Simulation summary

1. V/N co-substituted polar orthorhombic ZrO2, V at 3.12% of the cation sublattice and N at 1.56% of the anion sublattice, 0 GPa, Zr31VO63N quasirandom supercell, single configuration: HSE06 (remark: not checked against measurements) computed energy band gap (counting any defect levels) 4.00 eV
2. Ge(100)-2×1 fully covered by Cl-Ge-Ge-Cl dimers, recoil ejection of Ge from the surface, outward kick perpendicular to the surface on the Ge atom (4 Ge-Ge surface bonds, 3.28 Å below the top atom), 1.28 nm² supercell at 0 K: r²SCAN+rVV10 on r²SCAN geometries (remark: the same calculation in r2SCAN missed its lab check on differences between elements' cohesive energies) unrelaxed removal energy of neutral Ge (all atoms fixed) 7.41 eV
3. CH3O(a) → CH3(a) + O(a) on the Al-terminated (100) face of NiAl: r²SCAN+rVV10//rev-vdW-DF2 (remark: the same calculation in rev-vdW-DF2 missed its lab check) activation energy from the adsorbed reactant 1.55 eV
4. amorphous SiO2 with 4.1 OH per nm², etch step (*O)2Si(OH)2 + H2O(g) + H2O(g) → (*O)Si(OH)3 + *OH + H2O(g) (H2O breaking the Si-O back bond, with a second H2O as the proton's relay), at a site where one Si atom starts bonded to O at 1.60, O at 1.63, O at 1.64, O at 1.64 Å, 1.45 nm² cell: rev-vdW-DF2//r²SCAN+rVV10 (remark: not checked against measurements; one patch of a glass that a learned potential made; one site of one small amorphous model; the surface is metastable, as it has a lower form) reaction energy from the separated reactants to the separated products -0.13 eV, reaction energy ΔE = E(separated products) − E(separated reactants), best site found -0.49 eV, energy of the adsorbed products relative to the separated reactants, before desorption -0.82 eV
5. amorphous In-Ga-O with In:Ga = 1:5, In atom (neighbours O at 2.03, 2.13, 2.21, 2.24, 2.36 and 2.43 Å; nearest metal Ga at 3.07 Å), pristine, quenched model 8: LAK ΔSCF on r²SCAN geometries (remark: not checked against measurements; a learned potential made the glass) In 3d core-level binding energy shift relative to the In average in the defect-free film 0.27 eV
6. reaction HCl* → Cl* + H* on Si-terminated TaSi2(10-12) precovered with 5.9 Si per nm², slab area 1.53 × 10⁻¹⁴ cm² per cell: harmonic transition-state theory on r²SCAN+rVV10//rev-vdW-DF2 (remark: the same calculation in rev-vdW-DF2 missed its lab check on clean surfaces' barriers; the search may have missed a lower arrangement of the layer) base-10 logarithm of the forward reaction rate constant in s⁻¹ at 200 °C 10.7, base-10 logarithm of the forward reaction rate constant in s⁻¹ at 300 °C 10.8, base-10 logarithm of the forward reaction rate constant in s⁻¹ at 400 °C 10.9, base-10 logarithm of the per-site reverse rate constant in s⁻¹ at 300 °C and unit coverages 0.1, log10 of the reactive sticking coefficient at 300 °C -0.8
7. an O vacancy with added 2 H near the interface of amorphous HfO2 on amorphous SiO2, 2.0 Å into the amorphous HfO2 from interface 1: HSE06 (remark: one site in one model; a nearby site is lower; a lower state of another sort isn't counted; not checked against measurements) passivation energy gain relative to 2 free H atoms (positive = bound), for charge +1 both with and without the added atoms 4.09 eV
8. ZnInGaO4 in R3m, Sr on Zn's site, ordered model, neutral, 1e20 defects/cm³: HSE06 (partly with r²SCAN force constants) + T-matrix and Boltzmann transport (remark: the same calculation in r2SCAN missed its lab check; the real, disordered material conducts heat much less well) avg. phonon-defect scattering rate (ΔM only, f = 0.5 THz) 0.00059 ns⁻¹, avg. phonon-defect scattering rate (ΔM only, f = 1 THz) 0.011 ns⁻¹, avg. phonon-defect scattering rate (ΔM only, f = 1.5 THz) 0.068 ns⁻¹, avg. phonon-defect scattering rate (ΔM only, f = 2 THz) 0.29 ns⁻¹, avg. phonon-defect scattering rate (ΔM only, f = 3 THz) 3.8 ns⁻¹, avg. phonon-defect scattering rate (ΔM only, f = 4 THz) 14 ns⁻¹
9. reaction Co(iPr-dad)2(g) + 2/3 Si3H8(g) → CoSi2(s) + 2 iPr-dad(g) + 8/3 H2(g), iPr-dad: 1,4-diisopropyl-1,4-diazabutadiene: RPBE//rev-vdW-DF2 (remark: this method missed its lab check, putting depositions too far uphill) electronic contribution to the reaction energy -1.81 eV, reaction free energy ΔG(T = 200 °C, pi = 1 bar for each gas) -3.79 eV, reaction free energy ΔG(T = 300 °C, pi = 1 bar for each gas) -4.16 eV, reaction free energy ΔG(T = 400 °C, pi = 1 bar for each gas) -4.53 eV
10. initially clean Mo(100) surface with F at a coverage of 5.1 × 10¹⁴ cm⁻², recoil ejection of MoF from the surface, whole MoF group kicked away from the surface along its normal, ligands shared with neighbours included, 9 Mo-Mo and 1 F-Mo surface bonds, Mo 1.48 Å below the topmost atom, 0.79 nm² slab cell at 0 K, single trajectory, 7.331 eV recoil: r²SCAN molecular dynamics perpendicular kinetic energy E⊥ of MoF at 15.75 fs 6.07 eV, perpendicular kinetic energy E⊥ of MoF at 32.95 fs 4.47 eV, perpendicular kinetic energy E⊥ of MoF at 52.31 fs 3.23 eV, perpendicular kinetic energy E⊥ of MoF at 75.2 fs 2.21 eV, perpendicular kinetic energy E⊥ of MoF at 104.62 fs 1.43 eV, perpendicular kinetic energy E⊥ of MoF at 140.58 fs 0.92 eV
11. unfunctionalized AlN(10-10), ordered monolayer of the amine C18H39N (R-NH2 → RNH2*, R = octadecyl), 3.24 molecules per square nanometre, with 1 in the computational cell: r²SCAN+rVV10 on rev-vdW-DF2 geometries (remark: not checked against measurements; protons moved, so the layer isn't quite the equation's product) monolayer formation energy per molecule from the uncoated substrate and the vapor (negative values favorable) -4.02 eV
12. bare Ni(111) substrate, ordered monolayer of the alkyne C8H6 (R-C≡CH → RCC* + ½ H2, R = phenyl), 4.81 molecules per square nanometre, with 2 in the computational cell: r²SCAN+rVV10 on rev-vdW-DF2 geometries (remark: not checked against measurements; uncertain by about 0.2 μB) coating-induced spin moment change of the ferromagnetic slab -1.2 μB per molecule